DFT results

1. stepped silicon (001)-(2×1) surface, rebonded SB edge structure, all other surface sites capped by H, reaction BCl3(g) → BCl2* + Cl* (dissociative adsorption) at the two atoms of the upper terrace's last dimer (bare Si and bare Si), lateral cell area of 4.73 nm²: r2SCAN+rVV10 (remark: a bare dimer is flat rather than buckled in some state) bond distance of the new B-Si bond in the product state 2.00 Å, bond distance of the new Cl-Si bond in the product state 2.09 Å